{"formula": "adsorbed Hf(NH2)F3 on Hf/N-terminated HfN(100)", "xc": "rev-vdW-DF2", "d_min(Hf–N), adsorbate Hf to surface N [angstrom]": 2.02, "minimum Hf-Hf bond length between adsorbate and surface [angstrom]": 3.14, "d_min(F–Hf), adsorbate F to surface Hf [angstrom]": 2.27, "d_min(N–Hf), adsorbate N to surface Hf [angstrom]": 2.36, "max. Hf-F bond length (adsorbate) [angstrom]": 2.08, "internal Hf-N bond length of the adsorbate [angstrom]": 2.17}
{"formula": "Cl_O defect in a-In-Ga-O (In/Ga = 1/5)", "case": "3-fold O site, pre-defect bonds to Ga of 1.87/1.91/1.92 Å", "xc": "hybrid DFT (HSE06)", "remark": "a learned potential made the glass; not checked against measurements; one site in one model; includes a lasting rearrangement of the glass", "reaction energy ΔE for V_O (charge 0) + ½Cl2 → filled site (charge +1) with EF at the conduction band minimum (negative if favourable) [eV]": -1.67, "reaction energy ΔE for V_O (charge +2) + ½Cl2 → filled site (charge +1) with EF at the conduction band minimum (negative if favourable) [eV]": -1.37}
{"formula": "a-Ga-Zn-O (cation ratio Ga:Zn = 1:5)", "case": "O atom (neighbours Ga at 1.82 Å (which has 4 O), Zn at 1.93 Å (4 O), Zn at 1.96 Å (3 O); 2.5 Å from the defect) at an O vacancy (charge 0; the missing O was bonded to 1 Ga and 3 Zn; nearest metals Zn at 1.5 Å, Zn at 1.6 Å, Zn at 1.6 Å, Ga at 2.6 Å and Zn at 3.2 Å), broadened by 1 eV, energy scale aligned to the experimental peak of ZnO", "xc": "r2SCAN with a full core hole", "remark": "such values missed their lab check; a learned potential made the glass", "O K-edge absorption onset at a cross section of 0.25 Mb [eV]": 531.43, "absorption-weighted mean photon energy ⟨E⟩ at the O K edge from 528 to 548 eV [eV]": 538.75, "energy position of peak 1 of 4 in the O K-edge X-ray absorption near-edge structure [eV]": 534.0, "O K-edge absorption peak energy (2nd of 4 peaks) [eV]": 537.4, "position of the 3rd of 4 oxygen K-edge X-ray absorption peaks [eV]": 542.0, "E_peak (O K-edge XAS, peak 4 of 4) [eV]": 544.1}
{"formula": "amorphous SiO2 on amorphous InGaZnO4", "case": "O vacancy (charge 0; 2.2 Å into the amorphous InGaZnO4 from the interface; nearest its centre are Ga at 1.6 Å, Zn at 1.6 Å and Zn at 1.7 Å) in a stack", "xc": "PBEsol on HSE06 geometries", "remark": "atoms' shifts narrowly missed their lab check; one small model of the interface", "change in initial-state Ga 2p binding energy caused by the defect at one atom 1.6 Å from its centre [eV]": 0.61, "change in initial-state Zn 2p binding energy caused by the defect at one atom 1.6 Å from its centre [eV]": 0.93, "change in initial-state Zn 2p binding energy caused by the defect at one atom 1.7 Å from its centre [eV]": 1.06, "change in initial-state O 1s binding energy caused by the defect at one atom 2.8 Å from its centre [eV]": 0.09, "change in initial-state O 1s binding energy caused by the defect at one atom 2.9 Å from its centre [eV]": 0.04, "defect-induced initial-state O 1s binding-energy shift averaged over 2 atoms 3.0 Å from the defect center [eV]": 0.13}
{"formula": "Al(N(CH3)2)3 adsorbed on Al-terminated D023-ZrAl3(110)", "xc": "RPBE//rev-vdW-DF2", "remark": "the same calculation in rev-vdW-DF2 missed its lab check", "chemisorption or physisorption energy (negative if bound) [eV]": -1.16, "formation energy ΔEf with respect to solid aluminum and gaseous CH4, NH3 and H2 [eV]": 5.30}
{"formula": "molybdenite (MoS2)", "sg": "P6_3/mmc", "case": "Re_Mo–C_S complex, 2H polytype, at the measured lattice, charge -1, atom: Mo with 1 C at 2.05 Å and 5 S at 2.41 to 2.42 Å, 2.1 Å from the defect", "xc": "PBEsol ΔSCF on r2SCAN geometries", "remark": "such values missed their lab check, which had only other elements", "Mo 3d binding energy shift with respect to the pristine bulk [eV]": -0.55}
{"formula": "a-SiO2 surface at a free OH coverage of 1.4 per nm²", "case": "one impact of a neutral 25 eV H atom, θ = 0° from the surface normal, impact parameter b = 0.34 Å (O, depth 0.6 Å) and 1.46 Å (Si, depth 1.2 Å), T_slab = 0 K, depth = 0 at the topmost host atom, negative above", "xc": "r2SCAN molecular dynamics", "remark": "one trajectory, not a mean; a learned potential made the glass", "instantaneous projectile kinetic energy (t = 0.1 fs) [eV]": 25.02, "instantaneous projectile kinetic energy (t = 1 fs) [eV]": 24.96, "instantaneous projectile kinetic energy (t = 2 fs) [eV]": 24.50, "instantaneous projectile kinetic energy (t = 2.9 fs) [eV]": 23.26, "instantaneous projectile kinetic energy (t = 3.8 fs) [eV]": 9.70, "instantaneous projectile kinetic energy (t = 4.1 fs) [eV]": 12.97}
{"formula": "elementary step NiCl2* + * → NiCl* + Cl* on Ni2Al3(10-11) with Al termination", "xc": "harmonic transition-state theory on optB88-vdW//rev-vdW-DF2", "remark": "the same calculation in rev-vdW-DF2 missed its lab check on barriers; it probably has a faster way to split", "decadic logarithm of the forward rate coefficient in s⁻¹ at 200 °C": 11.4, "decadic logarithm of the forward rate coefficient in s⁻¹ at 300 °C": 11.6, "decadic logarithm of the forward rate coefficient in s⁻¹ at 400 °C": 11.7, "common logarithm of the rate constant of the back reaction in s⁻¹ per site, at 300 °C and unit coverages": 9.4, "log10 of the reactive sticking coefficient at 300 °C": 0.0}